First-principles data

interstitial B at the coincidence interface of Al-terminated θ-CuAl2(001) with O-terminated α-quartz SiO2(0001), one solute atom per 1.08 nm², matched at 3:5 surface cells, rotated by 15°, SiO2 strained by 3.5% and -0.4% by r2SCAN (remark: not checked against measurements; an idealized interface, with no sites tried inside the SiO2; the partner has distorted) -> segregation energy from an interstitial site in bulk CuAl2 (negative if bound) (most stable site) -0.84 eV
interstitial N at the metastable form of the coincidence interface of Al-terminated θ-CuAl2(001) with N-terminated WC-type TaN(0001), areal solute density 1/1.08 nm⁻², commensurate 3:15 surface cells, θ = 15°, ε(TaN) = 0.1%, -3.7% by RPBE (remark: not checked against measurements; an idealized interface, with no sites tried inside the TaN; the clean interface may be only metastable; a lower structure may exist) -> segregation energy from an interstitial site in bulk CuAl2 (negative if bound) (most stable site) -0.31 eV
interstitial O segregated to the (112)[1-10] STGB of the θ phase CuAl<sub>2</sub>, 1 solute atom per 0.83 nm² by r2SCAN (remark: not checked against measurements) -> segregation energy from an interstitial site in bulk CuAl2 (negative if bound) (most stable site) -0.20 eV
interstitial H at the coincidence interface of Al-terminated θ-CuAl2(001) with Ti(0001), 1 solute per 1.08 nm², 3:15 surface unit cell match, twist angle 15°, Ti strain 0.1% and -3.6% by r2SCAN (remark: not checked against measurements; an idealized interface, with no sites tried inside the Ti; the partner has distorted; the host has moments that may be an artifact; the interface was relaxed in a higher electronic state) -> segregation energy from an interstitial site in bulk CuAl2 (negative if bound) (most stable site) -1.17 eV
interstitial N at the coincidence interface of Al-terminated θ-CuAl2(001) with two sheets of graphene, area per solute 1.08 nm², commensurate at 3:20 surface cells, twist angle of 15°, in-plane strains of 3.5% and -0.4% in the graphene by rev-vdW-DF2 (remark: not checked against measurements; an idealized interface, with no sites tried inside the graphene) -> segregation energy from an interstitial site in bulk CuAl2 (negative if bound) (most stable site) 0.20 eV
interstitial F at the coincidence interface of Al-terminated θ-CuAl2(001) with TiN(001), one solute atom per 0.72 nm², matched at 1:4 surface cells, rotated by 0°, TiN strained by 0.3% and 0.3% by r2SCAN (remark: not checked against measurements; an idealized interface, with no sites tried inside the TiN) -> segregation energy from an interstitial site in bulk CuAl2 (negative if bound) (most stable site) -0.88 eV